Relaxed structures from a DFT study of the reaction O-H* + MgCp2 → O-Mg(C5H5)* + CpH (first ligand exchange) on hydroxylated monoclinic HfO2(001), with 7.6 bridging OH per nm²

They can include metastable forms and reference structures, such as a clean host or a free molecule. Learned potentials proposed many of the starting structures, and made any amorphous part.

A slab (C10H26Hf32MgO72), relaxed in r2SCAN+rVV10 with the first 36 atoms held:
141
Lattice="10.179 0 0 0 10.3684 0 0 0 30" pbc="T T F"
H 3.292 1.962 6
H 8.381 1.962 6.001
H 3.289 7.146 6
H 8.379 7.145 6
O 3.831 1.323 6.473
O 8.92 1.323 6.473
O 3.829 6.508 6.472
O 8.919 6.507 6.472
H 0.565 0.193 6.641
H 5.654 0.192 6.641
H 0.564 5.377 6.64
H 5.653 5.374 6.643
O 4.339 3.886 6.775
O 9.429 3.885 6.775
O 4.34 9.069 6.774
O 9.429 9.069 6.774
O 1.188 0.791 7.1
O 6.277 0.791 7.099
O 1.187 5.975 7.099
O 6.276 5.973 7.1
Hf 2.993 4.966 7.691
Hf 8.083 4.966 7.691
Hf 2.994 10.15 7.691
Hf 8.083 10.15 7.691
Hf 5.069 2.405 7.925
Hf 10.159 2.406 7.925
Hf 5.069 7.59 7.924
Hf 10.158 7.59 7.924
O 1.733 3.438 8.218
O 6.823 3.437 8.218
O 1.733 8.621 8.218
O 6.823 8.621 8.218
O 3.591 1.225 9.029
O 8.681 1.225 9.029
O 3.591 6.409 9.028
O 8.681 6.409 9.028
O 4.03 3.886 9.318
O 9.125 3.884 9.312
O 4.03 9.069 9.32
O 9.124 9.07 9.311
O 0.821 1.635 9.824
O 5.907 1.639 9.827
O 0.825 6.818 9.821
O 5.906 6.824 9.827
Hf 2.458 2.773 10.206
Hf 7.552 2.771 10.202
Hf 2.46 7.955 10.208
Hf 7.551 7.956 10.199
Hf 4.699 0.222 10.655
Hf 9.788 0.22 10.652
Hf 4.698 5.406 10.657
Hf 9.797 5.402 10.651
O 6.385 4.258 10.942
O 6.382 9.439 10.946
O 1.294 4.247 10.965
O 1.291 9.433 10.958
O 3.13 1.333 11.599
O 8.223 1.328 11.596
O 3.129 6.517 11.615
O 8.229 6.513 11.59
O 8.715 3.843 11.879
O 3.617 3.853 11.896
O 3.616 9.031 11.904
O 8.71 9.028 11.875
O 0.382 0.93 12.509
O 5.462 0.924 12.513
O 0.389 6.118 12.501
O 5.463 6.107 12.514
Hf 7.145 4.949 12.813
Hf 2.058 4.954 12.844
Hf 2.055 10.139 12.824
Hf 7.139 10.129 12.816
Hf 4.29 2.402 13.274
Hf 9.385 2.398 13.274
Hf 4.284 7.566 13.291
Hf 9.373 7.573 13.26
O 5.938 3.533 13.62
O 5.924 8.71 13.623
O 0.849 3.541 13.655
O 0.835 8.738 13.652
O 2.706 1.274 14.173
O 7.805 1.276 14.163
O 2.699 6.455 14.224
O 7.805 6.46 14.151
O 8.26 3.933 14.441
O 8.25 9.121 14.439
O 3.185 3.951 14.495
O 3.161 9.104 14.505
O 5.031 1.723 15.204
O 10.118 1.718 15.242
O 5.031 6.885 15.231
O 10.153 6.855 15.182
Hf 6.762 2.769 15.525
Hf 1.625 7.997 15.532
Hf 6.768 7.953 15.528
Hf 1.675 2.771 15.559
Hf 3.756 0.246 15.787
Hf 8.803 0.238 15.792
Hf 8.846 5.399 15.781
Hf 3.738 5.433 15.86
O 0.343 9.453 16.311
O 5.513 9.545 16.311
O 0.421 4.332 16.393
O 5.49 4.306 16.352
O 2.544 1.422 16.745
O 7.505 1.362 16.721
O 7.608 6.566 16.693
O 2.446 6.636 16.817
H 6.103 10.009 16.93
O 7.919 3.916 17.01
H 6.062 4.706 17.028
H 0.998 4.767 17.04
O 7.875 9.102 17.002
O 2.804 3.95 17.062
O 2.824 9.167 17.15
H 0.34 9.488 17.307
H 3.304 3.261 17.51
H 8.404 3.272 17.534
H 8.403 8.491 17.527
H 2.311 9.778 17.724
H 5.929 6.424 17.88
Mg 3.04 7.602 18.51
C 5.225 6.603 18.677
H 9.054 0.13 18.788
H 4.211 4.639 19.005
C 9.954 9.97 19.084
H 9.263 7.85 19.229
C 4.379 5.659 19.312
C 10.058 8.583 19.309
H 5.8 8.679 19.265
H 1.233 1.257 19.405
C 1.001 0.203 19.46
C 5.207 7.794 19.454
C 1.168 8.32 19.837
C 1.845 9.573 19.951
H 1.434 7.408 20.359
H 2.822 9.74 20.379
C 3.829 6.266 20.456
C 4.355 7.575 20.555
H 3.149 5.801 21.156
H 4.145 8.276 21.349

A slab (C10H26Hf32MgO72), relaxed in r2SCAN+rVV10 with the first 36 atoms held:
141
Lattice="10.179 0 0 0 10.3684 0 0 0 30" pbc="T T F"
H 3.292 1.962 6
H 8.381 1.962 6.001
H 3.289 7.146 6
H 8.379 7.145 6
O 3.831 1.323 6.473
O 8.92 1.323 6.473
O 3.829 6.508 6.472
O 8.919 6.507 6.472
H 0.565 0.193 6.641
H 5.654 0.192 6.641
H 0.564 5.377 6.64
H 5.653 5.374 6.643
O 4.339 3.886 6.775
O 9.429 3.885 6.775
O 4.34 9.069 6.774
O 9.429 9.069 6.774
O 1.188 0.791 7.1
O 6.277 0.791 7.099
O 1.187 5.975 7.099
O 6.276 5.973 7.1
Hf 2.993 4.966 7.691
Hf 8.083 4.966 7.691
Hf 2.994 10.15 7.691
Hf 8.083 10.15 7.691
Hf 5.069 2.405 7.925
Hf 10.159 2.406 7.925
Hf 5.069 7.59 7.924
Hf 10.158 7.59 7.924
O 1.733 3.438 8.218
O 6.823 3.437 8.218
O 1.733 8.621 8.218
O 6.823 8.621 8.218
O 3.591 1.225 9.029
O 8.681 1.225 9.029
O 3.591 6.409 9.028
O 8.681 6.409 9.028
O 4.034 3.886 9.309
O 9.122 3.886 9.311
O 4.037 9.071 9.31
O 9.121 9.072 9.319
O 0.812 1.643 9.835
O 5.909 1.642 9.833
O 0.816 6.827 9.83
O 5.904 6.829 9.833
Hf 2.463 2.769 10.199
Hf 7.555 2.772 10.205
Hf 2.463 7.957 10.199
Hf 7.548 7.96 10.207
Hf 4.71 0.214 10.655
Hf 9.786 0.22 10.661
Hf 4.697 5.402 10.65
Hf 9.788 5.403 10.651
O 1.295 4.257 10.94
O 6.386 4.256 10.943
O 1.296 9.447 10.938
O 6.397 9.447 10.959
O 3.139 1.326 11.59
O 8.211 1.329 11.625
O 3.13 6.512 11.592
O 8.219 6.515 11.595
O 3.619 3.84 11.869
O 8.711 3.836 11.877
O 3.626 9.024 11.869
O 8.711 9.032 11.898
O 0.362 0.908 12.531
O 5.461 0.903 12.535
O 0.363 6.094 12.52
O 5.453 6.087 12.523
Hf 2.049 4.944 12.81
Hf 7.147 4.951 12.81
Hf 2.055 10.131 12.809
Hf 7.159 10.142 12.853
Hf 4.285 2.394 13.259
Hf 9.367 2.388 13.292
Hf 4.296 7.583 13.261
Hf 9.379 7.585 13.275
O 0.841 3.514 13.622
O 5.944 3.516 13.626
O 0.867 8.685 13.606
O 5.976 8.679 13.61
O 2.705 1.281 14.147
O 2.719 6.456 14.154
O 7.796 6.472 14.166
O 7.784 1.286 14.255
O 3.165 3.943 14.43
O 8.249 3.95 14.431
O 3.176 9.125 14.425
O 8.292 9.16 14.501
O 4.999 1.751 15.231
O 5.001 6.942 15.246
O 10.107 6.9 15.231
O 10.079 1.746 15.264
Hf 1.673 2.769 15.533
Hf 6.744 2.779 15.53
Hf 1.688 7.918 15.507
Hf 6.766 7.947 15.53
Hf 3.722 0.223 15.772
Hf 3.752 5.398 15.775
Hf 8.828 5.4 15.779
Hf 8.852 0.236 15.916
O 0.454 4.391 16.348
O 5.594 4.438 16.299
O 0.437 9.464 16.31
O 5.525 9.556 16.278
O 2.395 1.314 16.673
H 6.215 5.065 16.731
O 2.425 6.495 16.71
O 7.485 6.477 16.716
O 7.399 1.293 16.835
H 1.092 4.986 16.789
H 6.116 10.141 16.786
O 8.011 3.827 16.971
O 2.906 3.865 16.953
O 7.902 9.038 17.043
O 2.865 9.054 16.988
H 1.017 9.895 16.958
H 8.648 3.273 17.45
H 4.654 2.232 17.5
H 3.378 8.399 17.468
H 8.383 8.394 17.567
H 3.214 3.381 17.727
H 0.747 1.11 17.807
C 10.111 1.165 18.512
C 4.936 2.042 18.522
Mg 7.154 1.449 18.829
H 4.514 10.228 18.802
H 10.077 3.365 18.874
C 9.713 2.378 19.129
H 9.706 9.417 19.067
C 9.538 0.101 19.241
C 4.901 0.79 19.192
H 5.59 4.061 19.209
C 5.429 3.015 19.429
C 8.897 2.065 20.228
C 8.771 0.643 20.29
C 5.351 1.005 20.516
C 5.666 2.368 20.661
H 8.489 2.768 20.938
H 8.257 0.085 21.06
H 5.428 0.249 21.284
H 6.045 2.837 21.557

A slab (C10H26Hf32MgO72), relaxed in r2SCAN+rVV10 with the first 36 atoms held:
141
Lattice="10.179 0 0 0 10.3684 0 0 0 30" pbc="T T F"
H 3.292 1.962 6
H 8.381 1.962 6.001
H 3.289 7.146 6
H 8.379 7.145 6
O 3.831 1.323 6.473
O 8.92 1.323 6.473
O 3.829 6.508 6.472
O 8.919 6.507 6.472
H 0.565 0.193 6.641
H 5.654 0.192 6.641
H 0.564 5.377 6.64
H 5.653 5.374 6.643
O 4.339 3.886 6.775
O 9.429 3.885 6.775
O 4.34 9.069 6.774
O 9.429 9.069 6.774
O 1.188 0.791 7.1
O 6.277 0.791 7.099
O 1.187 5.975 7.099
O 6.276 5.973 7.1
Hf 2.993 4.966 7.691
Hf 8.083 4.966 7.691
Hf 2.994 10.15 7.691
Hf 8.083 10.15 7.691
Hf 5.069 2.405 7.925
Hf 10.159 2.406 7.925
Hf 5.069 7.59 7.924
Hf 10.158 7.59 7.924
O 1.733 3.438 8.218
O 6.823 3.437 8.218
O 1.733 8.621 8.218
O 6.823 8.621 8.218
O 3.591 1.225 9.029
O 8.681 1.225 9.029
O 3.591 6.409 9.028
O 8.681 6.409 9.028
O 4.03 3.887 9.323
O 9.125 3.886 9.314
O 4.03 9.069 9.313
O 9.126 9.069 9.308
O 0.824 1.634 9.822
O 5.904 1.647 9.829
O 0.823 6.815 9.825
O 5.901 6.83 9.838
Hf 2.459 2.772 10.208
Hf 7.549 2.775 10.203
Hf 2.46 7.955 10.202
Hf 7.555 7.954 10.199
Hf 4.697 0.221 10.65
Hf 9.79 0.219 10.648
Hf 4.704 5.404 10.664
Hf 9.793 5.402 10.656
O 6.394 4.269 10.942
O 6.389 9.447 10.931
O 1.292 4.246 10.97
O 1.283 9.423 10.962
O 3.13 1.333 11.6
O 8.224 1.329 11.589
O 3.127 6.519 11.612
O 8.227 6.509 11.593
O 8.717 3.844 11.885
O 3.617 3.85 11.909
O 3.612 9.035 11.881
O 8.713 9.02 11.87
O 0.379 0.93 12.504
O 5.459 0.912 12.507
O 0.384 6.11 12.52
O 5.451 6.09 12.539
Hf 2.056 4.951 12.842
Hf 7.153 4.951 12.831
Hf 2.045 10.13 12.83
Hf 7.148 10.137 12.797
Hf 4.289 2.383 13.274
Hf 9.391 2.403 13.27
Hf 4.271 7.586 13.269
Hf 9.374 7.573 13.273
O 5.965 3.486 13.589
O 5.927 8.713 13.598
O 0.859 3.54 13.662
O 0.829 8.725 13.675
O 7.823 1.281 14.149
O 2.703 1.269 14.176
O 2.689 6.456 14.211
O 7.811 6.47 14.157
O 8.25 9.136 14.418
O 3.188 3.928 14.525
O 8.277 3.956 14.466
O 3.153 9.116 14.458
O 5.035 1.691 15.207
O 10.145 1.682 15.212
O 4.974 6.961 15.226
O 10.091 6.911 15.267
Hf 6.786 2.722 15.489
Hf 6.742 7.981 15.503
Hf 1.658 2.779 15.562
Hf 1.652 7.948 15.57
Hf 3.736 0.229 15.793
Hf 8.851 0.197 15.778
Hf 3.776 5.434 15.808
Hf 8.804 5.423 15.865
O 5.506 4.295 16.218
O 0.363 4.231 16.355
O 0.465 9.551 16.388
O 5.537 9.574 16.358
O 7.37 6.499 16.638
O 7.519 1.279 16.698
O 2.505 1.422 16.751
O 2.409 6.511 16.8
H 6.169 10.158 16.822
H 6.078 4.746 16.863
O 7.846 3.845 17.003
O 7.994 9.023 16.966
O 2.876 9.079 17.019
H 1.06 10.038 16.982
O 2.824 4.024 17.21
H 0.542 4.423 17.296
H 8.503 8.355 17.435
H 8.328 3.241 17.571
H 3.366 3.304 17.555
H 3.404 8.475 17.553
H 5.635 6.422 17.757
H 8.304 5.725 18.391
Mg 2.667 5.687 18.63
C 4.999 6.172 18.594
C 9.309 5.794 18.776
H 5.305 3.97 18.856
H 9.633 8.007 18.912
C 9.958 6.998 19.13
C 4.926 4.906 19.242
H 9.752 3.68 19.346
C 10.034 4.726 19.347
H 4.447 8.21 19.341
C 4.449 7.137 19.487
C 0.887 6.69 19.924
C 0.94 5.265 20.065
H 1.523 7.407 20.42
C 4.309 5.09 20.489
C 4.029 6.467 20.646
H 1.583 4.717 20.742
H 4.096 4.314 21.211
H 3.562 6.919 21.509

A slab (C10H26Hf32MgO72), relaxed in r2SCAN+rVV10 with the first 36 atoms held:
141
Lattice="10.179 0 0 0 10.3684 0 0 0 30" pbc="T T F"
H 3.292 1.962 6
H 8.381 1.962 6.001
H 3.289 7.146 6
H 8.379 7.145 6
O 3.831 1.323 6.473
O 8.92 1.324 6.473
O 3.829 6.508 6.472
O 8.919 6.507 6.472
H 0.565 0.193 6.641
H 5.654 0.192 6.641
H 0.564 5.377 6.64
H 5.653 5.374 6.643
O 4.339 3.886 6.775
O 9.429 3.885 6.775
O 4.34 9.07 6.774
O 9.429 9.07 6.774
O 1.188 0.791 7.1
O 6.277 0.791 7.099
O 1.187 5.975 7.099
O 6.276 5.973 7.1
Hf 2.993 4.966 7.691
Hf 8.083 4.966 7.691
Hf 2.994 10.15 7.691
Hf 8.083 10.15 7.691
Hf 5.069 2.406 7.925
Hf 10.158 2.406 7.924
Hf 5.069 7.59 7.924
Hf 10.158 7.59 7.924
O 1.733 3.438 8.218
O 6.823 3.437 8.218
O 1.733 8.621 8.218
O 6.823 8.621 8.218
O 3.591 1.225 9.029
O 8.681 1.225 9.029
O 3.592 6.409 9.028
O 8.681 6.409 9.028
O 4.034 3.886 9.309
O 9.122 3.886 9.311
O 4.037 9.071 9.309
O 9.121 9.072 9.318
O 0.812 1.644 9.835
O 5.908 1.643 9.834
O 0.816 6.827 9.829
O 5.904 6.829 9.833
Hf 2.463 2.769 10.198
Hf 7.555 2.772 10.206
Hf 2.463 7.957 10.198
Hf 7.548 7.96 10.208
Hf 4.711 0.214 10.655
Hf 9.786 0.22 10.661
Hf 4.697 5.402 10.65
Hf 9.788 5.403 10.651
O 1.296 4.258 10.939
O 6.386 4.256 10.943
O 1.296 9.448 10.936
O 6.398 9.448 10.958
O 3.139 1.326 11.59
O 8.211 1.33 11.626
O 3.13 6.512 11.591
O 8.218 6.515 11.595
O 3.619 3.84 11.869
O 8.711 3.836 11.876
O 3.626 9.024 11.868
O 8.711 9.033 11.898
O 0.362 0.907 12.531
O 5.461 0.902 12.535
O 0.362 6.094 12.519
O 5.453 6.086 12.522
Hf 2.048 4.943 12.809
Hf 7.147 4.951 12.81
Hf 2.054 10.13 12.809
Hf 7.159 10.142 12.854
Hf 4.284 2.394 13.259
Hf 9.367 2.388 13.292
Hf 4.295 7.583 13.26
Hf 9.378 7.585 13.275
O 0.841 3.513 13.621
O 5.944 3.514 13.625
O 0.867 8.684 13.604
O 5.977 8.677 13.607
O 2.705 1.28 14.147
O 2.719 6.455 14.153
O 7.795 6.471 14.166
O 7.784 1.286 14.256
O 3.164 3.942 14.429
O 8.248 3.95 14.429
O 3.176 9.124 14.422
O 8.293 9.16 14.502
O 4.998 1.751 15.231
O 5 6.942 15.247
O 10.107 6.898 15.229
O 10.08 1.744 15.264
Hf 1.673 2.768 15.534
Hf 6.742 2.778 15.529
Hf 1.687 7.916 15.504
Hf 6.767 7.946 15.53
Hf 3.722 0.222 15.771
Hf 3.751 5.398 15.775
Hf 8.827 5.398 15.778
Hf 8.852 0.236 15.92
O 0.454 4.392 16.346
O 5.593 4.438 16.299
O 0.434 9.457 16.308
O 5.527 9.558 16.271
O 2.398 1.316 16.674
H 6.214 5.063 16.733
O 2.424 6.495 16.709
O 7.487 6.477 16.717
O 7.392 1.288 16.836
H 1.092 4.987 16.787
H 6.118 10.15 16.771
O 8.009 3.824 16.968
O 2.903 3.867 16.953
O 7.9 9.037 17.045
O 2.864 9.053 16.986
H 1.01 9.88 16.963
H 4.65 2.264 17.505
H 8.64 3.273 17.458
H 3.373 8.397 17.468
H 8.385 8.391 17.564
H 3.206 3.385 17.73
H 0.761 1.079 17.813
C 10.115 1.147 18.505
C 4.926 2.059 18.526
Mg 7.136 1.435 18.827
H 10.099 3.351 18.837
H 4.473 10.246 18.776
C 9.724 2.371 19.103
H 9.691 9.41 19.088
C 9.53 0.098 19.245
C 4.876 0.797 19.177
H 5.609 4.058 19.242
C 5.433 3.011 19.446
C 8.896 2.081 20.199
C 8.76 0.66 20.282
C 5.331 0.985 20.503
C 5.664 2.342 20.668
H 8.488 2.798 20.896
H 8.238 0.118 21.057
H 5.399 0.217 21.26
H 6.051 2.792 21.57

A slab (C5H20Hf32MgO72), relaxed in r2SCAN+rVV10 with the first 36 atoms held:
130
Lattice="10.179 0 0 0 10.3684 0 0 0 30" pbc="T T F"
H 3.292 1.962 6
H 8.381 1.962 6.001
H 3.289 7.146 6
H 8.379 7.145 6
O 3.831 1.323 6.473
O 8.92 1.323 6.473
O 3.829 6.508 6.472
O 8.919 6.507 6.472
H 0.565 0.193 6.641
H 5.654 0.192 6.641
H 0.564 5.377 6.64
H 5.653 5.374 6.643
O 4.339 3.886 6.775
O 9.429 3.885 6.775
O 4.34 9.069 6.774
O 9.429 9.069 6.774
O 1.188 0.791 7.1
O 6.277 0.791 7.099
O 1.187 5.975 7.099
O 6.276 5.973 7.1
Hf 2.993 4.966 7.691
Hf 8.083 4.966 7.691
Hf 2.994 10.15 7.691
Hf 8.083 10.15 7.691
Hf 5.069 2.405 7.925
Hf 10.159 2.406 7.925
Hf 5.069 7.59 7.924
Hf 10.158 7.59 7.924
O 1.733 3.438 8.218
O 6.823 3.437 8.218
O 1.733 8.621 8.218
O 6.823 8.621 8.218
O 3.591 1.225 9.029
O 8.681 1.225 9.029
O 3.591 6.409 9.028
O 8.681 6.409 9.028
O 4.034 3.887 9.314
O 9.122 3.887 9.319
O 4.034 9.069 9.311
O 9.123 9.072 9.312
O 0.816 1.645 9.832
O 5.907 1.64 9.829
O 0.815 6.827 9.836
O 5.906 6.823 9.829
Hf 2.461 2.775 10.204
Hf 7.549 2.772 10.205
Hf 2.464 7.955 10.203
Hf 7.551 7.955 10.2
Hf 4.701 0.215 10.652
Hf 9.789 0.222 10.653
Hf 4.699 5.403 10.655
Hf 9.792 5.402 10.661
O 1.299 9.446 10.941
O 6.384 9.435 10.949
O 1.298 4.258 10.953
O 6.388 4.26 10.951
O 3.132 1.328 11.596
O 8.22 1.331 11.593
O 3.133 6.511 11.596
O 8.221 6.516 11.6
O 3.621 3.842 11.882
O 8.709 3.845 11.9
O 3.624 9.021 11.878
O 8.711 9.031 11.877
O 0.363 0.909 12.529
O 5.458 0.909 12.516
O 0.363 6.088 12.538
O 5.463 6.099 12.527
Hf 7.142 4.95 12.825
Hf 2.061 4.951 12.835
Hf 2.051 10.127 12.817
Hf 7.147 10.138 12.822
Hf 4.279 2.386 13.263
Hf 9.376 2.392 13.283
Hf 4.287 7.578 13.277
Hf 9.376 7.594 13.263
O 0.857 3.517 13.635
O 5.945 3.509 13.615
O 0.865 8.684 13.61
O 5.943 8.709 13.651
O 2.701 1.277 14.167
O 7.811 1.263 14.161
O 2.736 6.46 14.17
O 7.803 6.463 14.177
O 3.171 9.125 14.437
O 3.184 3.939 14.457
O 8.253 3.931 14.492
O 8.263 9.127 14.451
O 5.007 1.705 15.221
O 10.092 6.941 15.246
O 10.1 1.757 15.27
O 5.022 6.937 15.279
Hf 1.69 2.755 15.545
Hf 1.691 7.925 15.537
Hf 6.763 7.972 15.535
Hf 6.671 2.836 15.56
Hf 3.739 0.2 15.788
Hf 8.81 0.262 15.795
Hf 3.799 5.356 15.838
Hf 8.883 5.405 15.755
O 5.536 4.329 16.342
O 0.476 4.4 16.32
O 0.456 9.567 16.317
O 5.564 9.58 16.356
O 2.408 1.283 16.718
O 7.517 1.411 16.727
H 1.11 5.025 16.742
O 2.353 6.437 16.689
O 7.546 6.5 16.739
H 1.073 10.156 16.794
H 6.169 10.151 16.865
O 2.872 3.832 17.022
O 2.914 9.007 16.991
O 7.97 9.079 17.009
O 7.993 3.989 17.158
H 3.412 3.2 17.502
H 3.43 8.37 17.493
H 8.532 8.458 17.48
H 8.493 3.267 17.551
Mg 6.518 5.204 17.854
H 3.543 5.946 18.664
H 5.369 7.932 18.864
C 4.544 5.859 19.064
C 5.487 6.912 19.206
C 5.095 4.701 19.672
H 4.608 3.741 19.768
C 6.613 6.406 19.891
C 6.371 5.038 20.181
H 7.5 6.964 20.155
H 7.032 4.38 20.727

A slab (C5H20Hf32MgO72), relaxed in r2SCAN+rVV10 with the first 36 atoms held:
130
Lattice="10.179 0 0 0 10.3684 0 0 0 30" pbc="T T F"
H 3.292 1.962 6
H 8.381 1.962 6.001
H 3.289 7.146 6
H 8.379 7.145 6
O 3.831 1.323 6.473
O 8.92 1.324 6.473
O 3.829 6.508 6.472
O 8.919 6.507 6.472
H 0.565 0.193 6.641
H 5.654 0.192 6.641
H 0.564 5.377 6.64
H 5.653 5.374 6.643
O 4.339 3.886 6.775
O 9.429 3.885 6.775
O 4.34 9.07 6.774
O 9.429 9.07 6.774
O 1.188 0.791 7.1
O 6.277 0.791 7.099
O 1.187 5.975 7.099
O 6.276 5.973 7.1
Hf 2.993 4.966 7.691
Hf 8.083 4.966 7.691
Hf 2.994 10.15 7.691
Hf 8.083 10.15 7.691
Hf 5.069 2.406 7.925
Hf 10.158 2.406 7.924
Hf 5.069 7.59 7.924
Hf 10.158 7.59 7.924
O 1.733 3.438 8.218
O 6.823 3.437 8.218
O 1.733 8.621 8.218
O 6.823 8.621 8.218
O 3.591 1.225 9.029
O 8.681 1.225 9.029
O 3.592 6.409 9.028
O 8.681 6.409 9.028
O 4.034 3.887 9.313
O 9.124 3.885 9.311
O 4.033 9.071 9.319
O 9.124 9.072 9.314
O 0.817 1.639 9.83
O 5.904 1.643 9.837
O 0.818 6.824 9.829
O 5.905 6.829 9.832
Hf 2.462 2.77 10.2
Hf 7.553 2.771 10.203
Hf 2.46 7.956 10.204
Hf 7.55 7.958 10.203
Hf 4.703 0.218 10.661
Hf 9.789 0.219 10.654
Hf 4.699 5.405 10.652
Hf 9.791 5.399 10.652
O 1.294 4.249 10.95
O 6.388 4.261 10.941
O 1.299 9.444 10.95
O 6.387 9.442 10.953
O 3.131 1.331 11.601
O 8.223 1.326 11.596
O 3.131 6.515 11.593
O 8.222 6.512 11.595
O 3.622 3.846 11.877
O 8.713 3.836 11.878
O 3.62 9.028 11.9
O 8.711 9.026 11.882
O 0.374 0.914 12.528
O 5.453 0.904 12.538
O 0.369 6.092 12.516
O 5.453 6.093 12.529
Hf 7.141 4.943 12.817
Hf 2.058 4.953 12.822
Hf 2.053 10.134 12.824
Hf 7.151 10.135 12.834
Hf 4.287 2.409 13.264
Hf 9.376 2.393 13.277
Hf 4.287 7.577 13.283
Hf 9.369 7.569 13.262
O 5.954 3.5 13.611
O 0.856 8.692 13.614
O 5.947 8.7 13.635
O 0.853 3.525 13.651
O 2.714 1.279 14.178
O 7.826 1.275 14.169
O 2.722 6.447 14.162
O 7.791 6.46 14.166
O 8.26 3.94 14.437
O 3.173 3.943 14.451
O 3.164 9.115 14.491
O 8.273 9.122 14.456
O 5.002 1.757 15.248
O 10.098 6.888 15.22
O 10.112 1.753 15.281
O 5.01 6.941 15.27
Hf 6.781 2.741 15.538
Hf 1.674 2.788 15.536
Hf 6.779 7.94 15.545
Hf 1.582 8.019 15.558
Hf 3.793 0.222 15.755
Hf 8.889 0.172 15.837
Hf 3.722 5.446 15.795
Hf 8.829 5.385 15.787
O 5.547 4.383 16.319
O 0.447 9.513 16.338
O 5.564 9.582 16.322
O 0.475 4.395 16.359
O 2.454 1.314 16.741
O 7.442 1.253 16.689
O 7.499 6.467 16.717
O 2.429 6.594 16.727
H 6.198 10.205 16.745
H 6.164 4.974 16.794
H 1.08 4.968 16.863
O 8.005 3.823 16.992
O 2.882 3.894 17.008
O 7.961 9.018 17.023
O 2.904 9.17 17.156
H 8.531 3.19 17.487
H 3.444 3.274 17.48
H 3.404 8.447 17.547
H 8.505 8.385 17.498
Mg 1.428 0.011 17.854
H 8.66 0.855 18.652
H 0.403 2.736 18.95
C 9.649 0.704 19.064
C 0.463 1.7 19.258
C 10.129 9.866 19.638
H 9.592 8.93 19.691
C 1.552 1.11 19.937
H 2.463 1.611 20.232
C 1.234 10.116 20.175
H 1.852 9.402 20.7

A slab (C5H20Hf32MgO72), relaxed in r2SCAN+rVV10 with the first 36 atoms held:
130
Lattice="10.179 0 0 0 10.3684 0 0 0 30" pbc="T T F"
H 3.292 1.962 6
H 8.381 1.962 6.001
H 3.289 7.146 6
H 8.379 7.145 6
O 3.831 1.323 6.473
O 8.92 1.324 6.473
O 3.829 6.508 6.472
O 8.919 6.507 6.472
H 0.565 0.193 6.641
H 5.654 0.192 6.641
H 0.564 5.377 6.64
H 5.653 5.374 6.643
O 4.339 3.886 6.775
O 9.429 3.885 6.775
O 4.34 9.07 6.774
O 9.429 9.07 6.774
O 1.188 0.791 7.1
O 6.277 0.791 7.099
O 1.187 5.975 7.099
O 6.276 5.973 7.1
Hf 2.993 4.966 7.691
Hf 8.083 4.966 7.691
Hf 2.994 10.15 7.691
Hf 8.083 10.15 7.691
Hf 5.069 2.406 7.925
Hf 10.158 2.406 7.924
Hf 5.069 7.59 7.924
Hf 10.158 7.59 7.924
O 1.733 3.438 8.218
O 6.823 3.437 8.218
O 1.733 8.621 8.218
O 6.823 8.621 8.218
O 3.591 1.225 9.029
O 8.681 1.225 9.029
O 3.592 6.409 9.028
O 8.681 6.409 9.028
O 4.035 3.883 9.31
O 9.122 3.889 9.315
O 4.035 9.071 9.313
O 9.12 9.07 9.322
O 0.816 1.641 9.834
O 5.909 1.637 9.826
O 0.815 6.829 9.831
O 5.909 6.823 9.823
Hf 2.463 2.772 10.204
Hf 7.552 2.771 10.201
Hf 2.461 7.958 10.201
Hf 7.547 7.956 10.206
Hf 4.704 5.399 10.649
Hf 4.701 0.219 10.652
Hf 9.793 0.218 10.659
Hf 9.787 5.41 10.656
O 1.298 4.268 10.937
O 6.386 4.251 10.947
O 1.294 9.436 10.955
O 6.39 9.442 10.953
O 3.136 1.325 11.594
O 8.223 1.331 11.602
O 3.133 6.513 11.595
O 8.219 6.521 11.6
O 3.623 3.84 11.876
O 8.712 3.848 11.885
O 3.62 9.025 11.88
O 8.708 9.032 11.916
O 0.37 0.906 12.524
O 5.474 0.923 12.514
O 0.361 6.101 12.535
O 5.468 6.104 12.502
Hf 2.047 4.94 12.816
Hf 7.149 4.952 12.825
Hf 2.058 10.132 12.831
Hf 7.148 10.141 12.828
Hf 4.297 2.394 13.272
Hf 9.387 2.403 13.266
Hf 4.27 7.559 13.253
Hf 9.364 7.58 13.299
O 0.876 3.49 13.592
O 5.939 3.546 13.648
O 5.93 8.706 13.613
O 0.838 8.716 13.653
O 2.739 1.271 14.162
O 7.803 1.279 14.179
O 7.814 6.424 14.18
O 2.699 6.455 14.164
O 3.179 3.933 14.441
O 8.278 3.922 14.473
O 3.174 9.106 14.45
O 8.234 9.12 14.533
O 5.041 1.74 15.24
O 10.135 1.729 15.228
O 5.029 6.854 15.202
O 10.106 6.934 15.274
Hf 1.72 2.717 15.532
Hf 1.681 7.955 15.544
Hf 6.613 8.092 15.55
Hf 6.758 2.793 15.551
Hf 3.823 0.164 15.816
Hf 8.845 0.281 15.791
Hf 3.734 5.386 15.787
Hf 8.828 5.433 15.783
O 0.458 4.378 16.249
O 5.462 9.466 16.339
O 5.523 4.356 16.4
O 0.407 9.533 16.377
O 2.458 1.297 16.72
H 1.066 4.974 16.727
O 2.421 6.49 16.712
O 7.636 1.472 16.756
O 7.619 6.723 16.771
H 1.029 10.066 16.909
O 2.871 3.861 17.01
H 6.112 4.799 17.029
O 2.835 9.046 17.038
O 7.933 4.024 17.066
O 7.907 9.291 17.228
H 3.416 8.397 17.445
H 3.39 3.201 17.477
H 8.44 3.34 17.515
H 7.199 9.863 17.56
Mg 8.541 7.714 18.175
H 0.278 5.342 18.72
H 1.331 7.809 18.843
C 10.003 6.2 19.195
C 0.395 7.499 19.285
C 8.795 6.199 19.937
H 8.128 5.358 20.059
C 9.716 8.298 20.076
H 9.876 9.334 20.339
C 8.612 7.496 20.476
H 7.794 7.811 21.108
